{"formula": "adsorbate-free Rh(111)", "case": "I atom (in I3Ti; bonded to Ti, and to Rh of the surface) of reacted TiI4 (split into I3Ti (on Rh) and I (on Rh)), coverage 1.01 per nm²", "xc": "r2SCAN+rVV10", "remark": "other products may be lower", "bond length I-Ti [Å]": 2.75, "bond length I-Rh (to the surface) [Å]": 2.70, "height above the adsorbate-free surface's top heavy atom [Å]": 2.8}